tetragonal (P42/nmc) HfO2 with Sr on 6.25% of the cation sites and Mo on 6.25% of the cation sites, stress-free, one quasi-random Hf28Sr2Mo2O64 cell by r2SCAN+rVV10 (remark: the tetragonal cell is distorted, and is tetragonal only on average) → average Bader charge of Sr 1.60 e, average Bader charge of Hf 2.74 e, average Bader charge of Mo 2.82 e, average Bader charge of O -1.33 e
non-polar orthorhombic (Pbcn) HfO₂ with Sr on 3.12% of the cation sites, compensating vacancies on 1.56% of the O sites and uncompensated vacancies on 3.12% of the O sites, unstressed, disorder represented by a single Hf₃₁SrO₆₁ quasirandom cell by r2SCAN+rVV10 (remark: an electronic state is unsure) → average Bader charge of Sr 1.57 e, average Bader charge of Hf 2.65 e, average Bader charge of O -1.37 e